r2SCAN with HSE06's shift run on amorphous (ZrO2)0.436(SiO2)0.266(HfO2)0.234(Al2O3)0.064 (remark: a learned potential made the glass) finished: calculated Tauc optical gap = 5.35 eV, n at 633 nm = 1.946
r2SCAN with HSE06's shift run on amorphous Ge31As15Te54 (at.%) (remark: a learned potential made the glass; this method failed a lab check: Tauc gap, between like materials) finished: calculated Tauc optical gap = 0.538 eV
r2SCAN with HSE06's shift run on amorphous Ge40Se60 (remark: a learned potential made the glass; this method failed a lab check: Tauc gap, between like materials) finished: calculated Tauc optical gap = 1.29 eV
r2SCAN with HSE06's shift run on amorphous La88Ti12 oxide (remark: a learned potential made the glass) finished: calculated Tauc optical gap = 4.66 eV, n at 633 nm = 2.103
r2SCAN with HSE06's shift run on amorphous (Ta2O5)0.333(ZrO2)0.4(HfO2)0.267 (remark: a learned potential made the glass) finished: calculated Tauc optical gap = 4.76 eV, n at 633 nm = 2.150
r2SCAN with HSE06's shift run on amorphous (Ta2O5)0.67(Nb2O5)0.17(La2O3)0.16 (remark: a learned potential made the glass) finished: calculated Tauc optical gap = 4.52 eV, n at 633 nm = 2.086
r2SCAN with HSE06's shift run on amorphous SiO1.53N0.313 (remark: a learned potential made the glass) finished: calculated Tauc optical gap = 6.05 eV, n at 633 nm = 1.552
r2SCAN with HSE06's shift run on amorphous Si0.89B0.06Ca0.05O0.459N0.974 (remark: a learned potential made the glass) finished: calculated Tauc optical gap = 4.77 eV, n at 633 nm = 1.846
r2SCAN with HSE06's shift run on amorphous Ge13Se50Te37 (remark: a learned potential made the glass; this method failed a lab check: Tauc gap, between like materials) finished: calculated Tauc optical gap = 0.880 eV
r2SCAN with HSE06's shift run on amorphous Hf81Al13Si6 oxynitride with 35% N (remark: a learned potential made the glass) finished: calculated Tauc optical gap = 3.69 eV, n at 633 nm = 2.275
r2SCAN with HSE06's shift run on amorphous (Ta2O5)0.695(HfO2)0.305 (remark: a learned potential made the glass) finished: calculated Tauc optical gap = 4.77 eV, n at 633 nm = 2.099
r2SCAN with HSE06's shift run on amorphous Ta54Mg33Hf13 oxide (remark: a learned potential made the glass) finished: calculated Tauc optical gap = 4.97 eV, n at 633 nm = 1.986
r2SCAN with HSE06's shift run on amorphous Ta61Ti39 oxide (remark: a learned potential made the glass) finished: calculated Tauc optical gap = 4.30 eV, n at 633 nm = 2.204
r2SCAN with HSE06's shift run on amorphous (HfO2)0.435(ZrO2)0.388(Ta2O5)0.176 (remark: a learned potential made the glass) finished: calculated Tauc optical gap = 4.97 eV, n at 633 nm = 2.111
r2SCAN with HSE06's shift run on amorphous Al53Ti36Si11 oxide (remark: a learned potential made the glass) finished: calculated Tauc optical gap = 4.36 eV, n at 633 nm = 1.922
r2SCAN with HSE06's shift run on amorphous Ge24Si10Te25Se41 (at.%) (remark: a learned potential made the glass; this method failed a lab check: Tauc gap, between like materials) finished: calculated Tauc optical gap = 0.934 eV
r2SCAN with HSE06's shift run on amorphous Ge23P7Se39S31 (at.%) (remark: a learned potential made the glass; this method failed a lab check: Tauc gap, between like materials) finished: calculated Tauc optical gap = 1.97 eV
r2SCAN with HSE06's shift run on amorphous Zr64Y36 oxynitride with 8% N (remark: a learned potential made the glass) finished: calculated Tauc optical gap = 4.00 eV, n at 633 nm = 2.173
r2SCAN with HSE06's shift run on amorphous (HfO2)0.17(WO3)0.09(TeO2)0.74 (remark: a learned potential made the glass) finished: calculated Tauc optical gap = 3.60 eV, n at 633 nm = 2.142
r2SCAN with HSE06's shift run on amorphous In20Ge50Te30 (at.%) (remark: a learned potential made the glass; this method failed a lab check: Tauc gap, between like materials) finished: calculated Tauc optical gap = 0.267 eV
r2SCAN with HSE06's shift run on amorphous (HfO2)0.55(SiO2)0.392(Ta2O5)0.058 (remark: a learned potential made the glass) finished: calculated Tauc optical gap = 5.50 eV, n at 633 nm = 1.850
r2SCAN with HSE06's shift run on amorphous (ZnO)0.592(In2O3)0.183(WO3)0.225 (remark: a learned potential made the glass) finished: calculated Tauc optical gap = 3.08 eV, n at 633 nm = 2.046
r2SCAN with HSE06's shift run on amorphous Ge19Te81 (remark: a learned potential made the glass; this method failed a lab check: Tauc gap, between like materials) finished: calculated Tauc optical gap = 0.554 eV
r2SCAN with HSE06's shift run on amorphous Y78Zr22 oxide (remark: a learned potential made the glass) finished: calculated Tauc optical gap = 5.33 eV, n at 633 nm = 2.010
r2SCAN with HSE06's shift run on amorphous Hf45Nb29Zr26 oxide (remark: a learned potential made the glass) finished: calculated Tauc optical gap = 4.31 eV, n at 633 nm = 2.187
r2SCAN with HSE06's shift run on amorphous Ge34Te50Se16 (remark: a learned potential made the glass; this method failed a lab check: Tauc gap, between like materials) finished: calculated Tauc optical gap = 0.676 eV
r2SCAN with HSE06's shift run on amorphous (HfO2)0.701(Y2O3)0.299 (remark: a learned potential made the glass) finished: calculated Tauc optical gap = 5.47 eV, n at 633 nm = 2.041
r2SCAN with HSE06's shift run on amorphous (Al2O3)0.37(HfO2)0.438(ZrO2)0.192 (remark: a learned potential made the glass) finished: calculated Tauc optical gap = 5.63 eV, n at 633 nm = 1.905
r2SCAN with HSE06's shift run on amorphous In7Ge11Te6S76 (at.%) (remark: a learned potential made the glass; this method failed a lab check: Tauc gap, between like materials) finished: calculated Tauc optical gap = 1.85 eV
r2SCAN with HSE06's shift run on amorphous (La2O3)0.212(ZrO2)0.364(SiO2)0.242(HfO2)0.182 (remark: a learned potential made the glass) finished: calculated Tauc optical gap = 5.54 eV, n at 633 nm = 1.997
r2SCAN with HSE06's shift run on amorphous (Al2O3)0.417(Ta2O5)0.25(MgO)0.333 (remark: a learned potential made the glass) finished: calculated Tauc optical gap = 4.97 eV, n at 633 nm = 1.850
r2SCAN with HSE06's shift run on amorphous (In2O3)0.419(Al2O3)0.194(SnO2)0.387 (remark: a learned potential made the glass) finished: calculated Tauc optical gap = 2.49 eV, n at 633 nm = 2.017